{"formula": "ZnHf(BO3)2", "sg": "R-3", "xc": "r²SCANh", "total magnetic moment per atom [μ_B/atom]": 0.00}
{"formula": "LiMgSiS", "sg": "R-3m", "xc": "r2SCAN", "total magnetic moment per atom [μ_B/atom]": 0.00}
{"formula": "ScSiTe3", "sg": "R-3", "xc": "HSE06+D3", "total magnetic moment per atom [μ_B/atom]": 0.00}
{"formula": "AgV4S8", "sg": "Cm", "xc": "r2SCAN", "total magnetic moment per atom [μ_B/atom]": 0.38}
{"formula": "Mg4Rh5Hg2", "sg": "P4/mmm", "xc": "r2SCAN", "total magnetic moment per atom [μ_B/atom]": 0.00}
{"formula": "beta-Bi2O3", "xc": "HSE06", "total magnetic moment per atom [μ_B/atom]": 0.00}
{"formula": "HfW2N4", "sg": "Pbcn", "xc": "r2SCAN", "total magnetic moment per atom [μ_B/atom]": 0.00}
{"formula": "GdTi4C2O4", "sg": "P2/m", "xc": "r2SCAN", "remark": "the magnetic order is undecided", "total magnetic moment per atom [μ_B/atom]": 0.63}
{"formula": "PdZn3", "sg": "I4/mmm", "xc": "r2SCAN", "total magnetic moment per atom [μ_B/atom]": 0.00}
{"formula": "Sc3C2F", "sg": "Cmcm", "xc": "PBEsol", "total magnetic moment per atom [μ_B/atom]": 0.00}
{"formula": "MgZnAs4", "sg": "F222", "xc": "r2SCAN", "total magnetic moment per atom [μ_B/atom]": 0.00}
{"formula": "K4Sn3GeO6", "sg": "R3", "xc": "r²SCAN+rVV10", "total magnetic moment per atom [μ_B/atom]": 0.00}